Simulation summary

rhombohedral CoGaSe$_3$ (R$\bar{3}$m, #166) by r2SCAN+rVV10 => density 6.33 g/cm³, energy above competing phases 144 meV/atom, cohesive energy 3.61 eV/atom, states at Fermi level 0.22 per eV per atom
BiCrBPTe6 (P1) by r2SCAN+rVV10 => density 6.08 g/cm³, energy above competing phases 94 meV/atom, cohesive energy 3.30 eV/atom
orthorhombic Pb$_2$HgF$_6$ (Cmce, #64) by DFT-r2SCAN => density 8.69 g/cm³, energy above competing phases 13 meV/atom, cohesive energy 3.50 eV/atom
hexagonal Ba$_3$MoTc$_2$O$_9$ (P6$_3$/mmc, #194) by DFT-r2SCAN => density 6.91 g/cm³, energy above competing phases 15 meV/atom, cohesive energy 5.82 eV/atom, states at Fermi level 0.14 per eV per atom
BaCdSnTe4 (Ama2) by r2SCAN+rVV10 => density 5.45 g/cm³, energy above competing phases 17 meV/atom, cohesive energy 3.25 eV/atom
tetragonal Cr$_2$Ge (I4/mcm, #140) by DFT-r2SCAN => density 6.40 g/cm³, energy above competing phases 104 meV/atom, cohesive energy 3.52 eV/atom, states at Fermi level 0.65 per eV per atom
cubic FePdPt$_6$ (Fm$\bar{3}$m, #225) by DFT-r2SCAN => density 18.52 g/cm³, energy above competing phases 31 meV/atom, cohesive energy 5.51 eV/atom, states at Fermi level 1.09 per eV per atom
Li5BO4 (Pbca) by DFT-r2SCAN => density 2.30 g/cm³, energy above competing phases 55 meV/atom, cohesive energy 4.78 eV/atom